A C atom (bonded to 2 C and O) of intact adsorbed hexafluoroacetylacetone (enol) on F/a-HfO2 at 6.7 F atoms nm⁻² (coverage 0.84 per nm²) was studied in r2SCAN ΔSCF on r2SCAN+rVV10 geometries (remark: not checked against measurements; one small patch, and a learned potential made the glass; the surface is metastable, as it has a lower form; a bond of the surface opens), where its XPS chemical shift of C 1s referenced to C bound to O and 2 C in gaseous Hhfac, with bond lengths to heavy atoms of 1.23, 1.43 and 1.54 Å equals -1.71 eV, its initial-state part of the C 1s shift (relative to C bonded to O and 2 C in gaseous Hhfac, 1.23, 1.43 and 1.54 Å from its heavy neighbours) equals -0.21 eV and its final-state (screening) part of the C 1s shift (relative to C bonded to O and 2 C in gaseous Hhfac, 1.23, 1.43 and 1.54 Å from its heavy neighbours) equals -1.50 eV.
Within PBEsol ΔSCF on r2SCAN+rVV10 geometries, a C atom (in C5H7O2; bonded to 3 H and C; one of 2 alike) of reacted acetylacetone (enol) (split into C5H7O2 (on Ti) and H (on O)) on bare rutile TiO2(110) (coverage 0.87 per nm²) (remark: not checked against measurements; other products may be lower) is found to have a C 1s core-level shift relative to C bonded to 3 H and C in gas-phase Hacac, averaged over 2 such atoms of -0.24 eV.
A C atom (in a molecule with no bond to the surface; bonded to 2 C and Si) of intact adsorbed SiPh(OMe)3 on silylated SiO2 (α-cristobalite, (101) face) with 2.4 –OSi(CH₃)₃ and 2.4 residual OH per nm² (coverage 0.61 per nm²) was studied in HSE06 ΔSCF on r2SCAN+rVV10 geometries (remark: not checked against measurements; one of several forms of this termination), where its core-level C 1s binding-energy shift (relative to C bonded to 2 C and Si in gaseous SiPh(OMe)3) equals -0.23 eV.
A C atom (bonded to 3 C, and to Mo of the surface) of intact adsorbed Pt(MeCp)Me3 on bare Mo(110) (coverage 0.89 per nm²) was studied in PBEsol ΔSCF on r2SCAN+rVV10 geometries (remark: not checked against measurements; partly dissociated, with a bond stretched by over 18%), where its core-level C 1s binding-energy shift (relative to C bonded to 3 C and Pt in gaseous Pt(MeCp)Me3, after adding the adsorbate-free surface's work function) equals -1.12 eV.
A C atom (in C2H5O; bonded to 3 H and C) of the adsorbed product of the step OH* + EtOH → OEt* + H2O on hydroxylated β-Ga2O3(010), with 5.8 terminal OH and 5.8 bridging OH per nm² (coverage 0.73 per nm²) was studied in r2SCAN ΔSCF on r2SCAN+rVV10 geometries (remark: not checked against measurements; the product may have lower forms), where its C 1s core-level shift relative to C bonded to 3 H and C in gas-phase EtOH equals -1.08 eV, its initial-state part of the C 1s shift (relative to C bonded to 3 H and C in gaseous EtOH) equals 0.17 eV and its final-state (screening) part of the C 1s shift (relative to C bonded to 3 H and C in gaseous EtOH) equals -1.25 eV.
Within r2SCAN ΔSCF on r2SCAN+rVV10 geometries, a C atom (in C4H10Al; bonded to 3 H and C, and to Cu of the surface; one of 2 alike) of reacted AlEt3 (split into C4H10Al (on Cu and O) and C2H5O (with O from the slab, with no bond to the surface)) on clean Cu2O(111) (coverage 0.81 per nm²) (remark: not checked against measurements; another termination may be more stable; the surface is metastable, as it has a lower form; other products may be lower) is found to have an EB(C 1s) − EB(C 1s of C bonded to 3 H and C in gaseous AlEt3) of -0.05 eV, a C 1s initial-state shift with respect to C bound to 3 H and C in the gas-phase AlEt3 molecule of 2.19 eV and a core-hole screening (final-state) term of the C 1s shift relative to C bonded to 3 H and C in gaseous triethylaluminium of -2.24 eV.
Within HSE06 ΔSCF on r2SCAN+rVV10 geometries, a C atom (in C4H10AlO; bonded to 3 H and C; one of 2 alike) of the adsorbed product of the step O-H* + AlMe2(OiPr) → O-AlMe(OiPr)* + CH4 on Ta2O5 (amorphous, 4.7 surface OH per nm²) (coverage 0.79 per nm²) (remark: not checked against measurements; one small patch, and a learned potential made the glass; the surface is metastable, as it has a lower form; the product may have lower forms) is found to have a C 1s CLS (zero at C attached to 3 H and C in gas-phase Me2AlOiPr) of -0.95 eV.
A C atom (in C6H16HfN2; bonded to 3 H and N; one of 2 alike) of the adsorbed product of the step O-H* + O-Hf(NEtMe)3* → (O)2Hf(NEtMe)2* + HNEtMe (earlier: Hf(NEtMe)4 binds at O-H and loses NEtMe as HNEtMe) on (0001) face of hexagonal-phase La2O3 after hydroxylation, with OH at an areal density of 10.0 nm⁻² (coverage 0.83 per nm²) was studied in r2SCAN ΔSCF on r2SCAN+rVV10 geometries (remark: not checked against measurements; one of several forms of this termination; the surface is metastable, as it has a lower form; the product may have lower forms; a little less sure, as it converged slowly), where its C 1s core-level shift (CLS) vs. C bonded to 3 H and N in gas-phase TEMAH, averaged over 4 such atoms equals -1.74 eV and its ΔEFS(C 1s) vs. ⟨C(3 H, N)⟩ over 4 atoms in Hf(NEtMe)4(g) equals -0.78 eV.
Within RPBE ΔSCF on r2SCAN+rVV10 geometries, a C atom (bonded to O and 2 C; one of 2 alike) of intact adsorbed 2,2,6,6-tetramethyl-3,5-heptanedione (enol) on bare Cu(111) (coverage 0.67 per nm²) (remark: not checked against measurements) is found to have a core-level C 1s binding-energy shift (relative to C bonded to O and 2 C in gaseous Hthd, a mean over 2 such atoms, after adding the adsorbate-free surface's work function) of -1.73 eV.
Within RPBE ΔSCF on r2SCAN+rVV10 geometries, a C atom (bonded to 3 H and C) of intact adsorbed BuNH2 on bare W(110) slab (coverage 0.88 per nm²) (remark: not checked against measurements; the hole is probably overscreened in this small cell) is found to have a core-level C 1s binding-energy shift (relative to C bonded to 3 H and C in gaseous BuNH2, after adding the adsorbate-free surface's work function) of -0.94 eV.
Within HSE06 ΔSCF on r2SCAN+rVV10 geometries, a C atom (bonded to H and 2 C; C-C 1.39 Å) of intact adsorbed aniline on F/AlN(0001) at θ = 0.75 F per surface Al (coverage 1.00 per nm²) (remark: not checked against measurements; the slab has an unscreened polarization field; a bond of the surface opens) is found to have a core-level C 1s binding-energy shift (relative to C bonded to H and 2 C in gaseous aniline, 1.39 and 1.39 Å from its heavy neighbours) of 1.16 eV.
A C atom (bonded to 3 H and N; one of 4 alike) of intact adsorbed SiMe2(NMe2)2 on pristine CoSi2(111) terminated by a complete Si–Co–Si triple layer (coverage 0.91 per nm²) was studied in RPBE ΔSCF on r2SCAN+rVV10 geometries (remark: not checked against measurements; the hole is probably overscreened in this small cell), where its work-function-corrected C 1s BE shift (adsorbate-free surface Φ added) relative to C bonded to 3 H and N in gas-phase Me2Si(NMe2)2 equals -0.03 eV.
A C atom (bonded to 2 H at 1.08 to 1.09 Å and 2 Si at 1.95 to 1.98 Å; bonded to the added H; 0.7 Å into the amorphous SiO2 from the interface at the Si face (0001) of 4H-SiC) at interstitial H (charge 0; spin moment 1 μB; 1.2 Å into the amorphous SiO2 from the interface at the Si face (0001) of 4H-SiC) in a stack of SiO2 on the polar faces of 4H-SiC was studied in HSE06 ΔSCF (remark: atoms' shifts narrowly missed their lab check; one small model of the interface; the mean of any spin-split line; includes this model's interface dipole), where its C 1s BE shift (reference: mean peak position inside defect-free 4H-SiC) equals 0.23 eV.
A C atom (bonded to 3 H and N; C-N 1.47 Å; one of 6 alike) of intact adsorbed Ti(NMe2)4 on bare NiAl(110) (coverage 1.08 per nm²) was studied in RPBE ΔSCF on r2SCAN+rVV10 geometries (remark: not checked against measurements), where its core-level C 1s binding-energy shift (relative to C bonded to 3 H and N in gaseous Ti(NMe2)4, a mean over 8 such atoms, after adding the adsorbate-free surface's work function) equals -0.74 eV.
A C atom (bonded to 3 H and Ga; one of 2 alike) of intact adsorbed GaMe3 on bare Co(0001) slab (coverage 1.19 per nm²) was studied in RPBE ΔSCF on r2SCAN+rVV10 geometries (remark: not checked against measurements; at best metastable, as a reacted form is lower), where its chemical shift ΔEb of the C 1s core level, vacuum-referenced by adding the adsorbate-free surface's work function, relative to C bound to 3 H and Ga in an isolated Ga(CH3)3 molecule equals -1.83 eV.
A C atom (bonded to 3 H and N; one of 4 alike) of intact adsorbed Hf(NEtMe)4 on bare Si(100) slab with p(2×2) dimer buckling (coverage 0.42 per nm²) was studied in r2SCAN ΔSCF on r2SCAN+rVV10 geometries (remark: not checked against measurements), where its C 1s core-level shift (CLS) vs. C bonded to 3 H and N in gas-phase TEMAH, averaged over 4 such atoms equals 0.10 eV, its ΔEIS(C 1s) relative to C bonded to 3 H and N in gaseous Hf(NEtMe)4, averaged over 4 such atoms equals 1.23 eV and its ΔEFS(C 1s) vs. ⟨C(3 H, N)⟩ over 4 atoms in Hf(NEtMe)4(g) equals -1.13 eV.
Within PBEsol ΔSCF on r2SCAN+rVV10 geometries, a C atom (in C8H13Pt; bonded to 3 H and C) of the adsorbed product of the step Pt(MeCp)Me3 → Pt(MeCp)Me2* + Me* on bare Rh(111) slab (coverage 1.01 per nm²) (remark: not checked against measurements; the product may have lower forms) is found to have a core-level C 1s binding-energy shift (relative to C bonded to 3 H and C in gaseous Pt(MeCp)Me3, after adding the adsorbate-free surface's work function) of -1.16 eV.
A C atom (in C2H5Zn; bonded to 2 H, C and Zn) of the adsorbed product of the step O-H* + ZnEt2 → O-ZnEt* + C2H6 on chlorinated α-phase Al2O3(0001) bearing 5.1 terminal chlorine (Cl) and 5.1 bridging OH groups per nm² (coverage 0.73 per nm²) was studied in HSE06 ΔSCF on r2SCAN+rVV10 geometries (remark: not checked against measurements; the product may have lower forms), where its ΔEB(C 1s) vs. C bonded to 2 H, C and Zn in the free ZnEt2 molecule equals 0.10 eV.
Within HSE06 ΔSCF on r2SCAN+rVV10 geometries, a C atom (bonded to 3 H and C; C-C 1.54 Å; one of 2 alike) of intact adsorbed AlEt3 on hydroxyl-covered monoclinic ZrO2(-111) with a bridging OH density of 4.5 × 10¹⁴ cm⁻² (coverage 0.75 per nm²) (remark: not checked against measurements; a bond of the surface opens) is found to have an EB(C 1s) − EB(C 1s of C bonded to 3 H and C in gaseous AlEt3) of -1.26 eV.
Within r2SCAN ΔSCF on r2SCAN+rVV10 geometries, a C atom (in C6H18N3Sn; bonded to 3 H and N; one of 6 alike) of the adsorbed product of the step Sn(NMe2)4 → Sn(NMe2)3* + NMe2* on bare Ge(100) slab with p(2×2) dimer buckling (coverage 0.78 per nm²) (remark: not checked against measurements; the product may have lower forms) is found to have a C 1s BE shift vs. C bonded to 3 H and N in Sn(NMe2)4(g) of -0.14 eV, a C 1s core-electron binding-energy shift excluding final-state relaxation, relative to C coordinated by 3 H and N in gas-phase Sn(NMe₂)₄ of 1.63 eV and a final-state (screening) part of the C 1s shift relative to C bonded to 3 H and N in gaseous Sn(NMe2)4 of -1.77 eV.
A C atom (in CH3; bonded to 3 H, and to Al of the surface) of the adsorbed product of the step AlMe3 → AlMe2* + Me* on bare Al(111) (coverage 0.91 per nm²) was studied in PBEsol ΔSCF on r2SCAN+rVV10 geometries (remark: not checked against measurements; the product may have lower forms), where its vacuum-referenced C 1s BE shift (adsorbate-free substrate's work function added) from the vapor-phase AlMe3 value for C with bonds to 3 H and Al equals -2.22 eV.
Within r2SCAN ΔSCF on r2SCAN+rVV10 geometries, a C atom (bonded to 3 H and N; one of 6 alike) of intact adsorbed ZrCp(NMe2)3 on bare, unpassivated (001) surface of the C54 polymorph of TiSi2 (coverage 0.64 per nm²) (remark: not checked against measurements; the thin slab distorts; the surface is metastable, as it has a lower form; at best metastable, as a reacted form is lower) is found to have a C 1s BE shift (adsorbate-free surface WF added, ref. C bonded to 3 H and N in ZrCp(NMe2)3 gas) of -1.12 eV, an initial-state part of the C 1s shift (relative to C bonded to 3 H and N in gaseous ZrCp(NMe2)3, after adding the adsorbate-free surface's work function) of 0.93 eV and a final-state (screening) part of the C 1s shift (relative to C bonded to 3 H and N in gaseous ZrCp(NMe2)3, after adding the adsorbate-free surface's work function) of -2.05 eV.
Within HSE06 ΔSCF on r2SCAN+rVV10 geometries, a C atom (in a molecule with no bond to the surface; bonded to 3 C and Ru; one of 2 alike) of intact adsorbed Ru(EtCp)2 on bare MgO(100) (coverage 0.71 per nm²) (remark: not checked against measurements) is found to have a core-level C 1s binding-energy shift (relative to C bonded to 3 C and Ru in gaseous Ru(EtCp)2) of -0.67 eV.
Within r2SCAN ΔSCF on r2SCAN+rVV10 geometries, a C atom (bonded to 3 H and C; one of 2 alike) of intact adsorbed Ru(EtCp)2 on clean c-TaN(100) with a distorted structure (coverage 0.65 per nm²) (remark: not checked against measurements; the thin slab distorts; the surface is metastable, as it has a lower form; a lower magnetic state wasn't used; partly dissociated, with a bond stretched by over 18%; the slab is probably too thin, so it may be 0.4 eV off; a bond of the surface opens; the hole is probably overscreened in this small cell; a charge-transfer final state, so the main line may lie higher) is found to have a core-level C 1s binding-energy shift (relative to C bonded to 3 H and C in gaseous Ru(EtCp)2, after adding the adsorbate-free surface's work function) of -1.03 eV and a final-state (screening) part of the C 1s shift (relative to C bonded to 3 H and C in gaseous Ru(EtCp)2, after adding the adsorbate-free surface's work function) of -1.34 eV.